1. 7.6×10²⁰ cm⁻³ Tl-doped SiC (polytype 3C, F-43m, C-site dopant fraction 1.56%), periodic array of neutral dopants, at the undoped r2SCAN lattice, no spin-orbit coupling: TASK on r²SCAN geometries (remark: not checked against measurements) calculated mean energy of the minority-spin Tl p level in the gap (above the valence band edge) 1.85 eV, calculated bottom of the minority-spin Tl p level in the gap (above the valence band edge) 1.48 eV, calculated top of the minority-spin Tl p level in the gap (above the valence band edge) 2.18 eV, filling of the minority-spin Tl p level in the gap 66 %, share on Tl of the minority-spin Tl p level in the gap 32 %
2. Tl-doped 4H-SiC (P6₃mc, 1.3×10²¹ cm⁻³, 2.78% of C sites substituted), periodic array of neutral dopants, site beside 4 Si (hexagonal), at the undoped r2SCAN lattice, site symmetry 3m, no spin-orbit coupling: HSE06 on r²SCAN geometries (remark: not checked against measurements; another form is close in energy, and other methods may prefer it) calculated mean energy of the minority-spin Tl p level in the gap (above the valence band edge) 1.50 eV, calculated bottom of the minority-spin Tl p level in the gap (above the valence band edge) 1.36 eV, calculated top of the minority-spin Tl p level in the gap (above the valence band edge) 1.58 eV, filling of the minority-spin Tl p level in the gap 100 %, share on Tl of the minority-spin Tl p level in the gap 33 %